When a small hole polaron in Cd$_3$BeS$_4$ [I$\bar{4}$2m] is calculated with r²SCAN (remark: no self-trapped carrier was found), the energy gain upon self-trapping is 0.00 eV.